At the r²SCAN level, SrMgAl4 (P6/mmm) shows an electronic density of states near the Fermi level (within about 0.4 eV) of 0.454 states/eV per atom. At the r²SCAN level, the ZnInGeAs3 (010) surface (No. 8) (8.2-Å-thick slab) shows an EA of 4.41 eV. According to revTPSS, Ca3MgLa2Pt4 (C222) has a calculated Eg of 0.00 eV. According to HSE06, the Y2GeSb (001) surface (No. 63) (4.1-Å-thick slab) (remark: doubtful: it includes the strain energy of another functional's geometry) has a surface energy γ of 0.95 J m-2. According to r²SCAN, ZrTa2Ir2Ga2 (No. 166) has a lattice parameter a of 4.322 Å, a c-axis length of 23.59 Å, a density ρ of 12.75 g/cm3, a mean NN distance of 2.647 Å and a shortest nearest-neighbor distance of 2.599 Å. At the HSE06 level, the AgInBi (001) surface (No. 71) (5.9-Å-thick slab) shows a work function φ of 4.17 eV. According to HSE06+D3(BJ), a neutral S vacancy (site 6 of 7) in Mo4S7Te (P3m1) (36-atom cell) has a calculated largest energy gap near the Fermi level of 0.418 eV and a calculated energy of the lowest unoccupied state relative to the highest occupied state of 0.418 eV. According to DD-RSH-CAM, MgCd3Te4 (No. 38) has a calculated largest energy gap near the Fermi level of 2.160 eV and a calculated energy of the lowest unoccupied state relative to the highest occupied state of 2.160 eV. According to r2SCAN+SOC, the V2WSi2 (100) surface (No. 127) (19.3-Å-thick slab) has a calculated Eg of 0.00 eV. At the HSE06 level, the Pd2AgZn6 (10-10) surface (No. 189) (6.4-Å-thick slab) shows a work function φ of 4.49 eV. At the PET-OMAD-S (machine-learned potential) level, the VMo2B2 (101) surface (No. 127) (8.2-Å-thick slab) shows a surface energy γ of 3.69 J m-2. According to r²SCAN, the (11-20) surface of Co2NiCu (P3m1) (6.2 Å film) has a net spin moment of 1.12 Bohr magnetons per atom.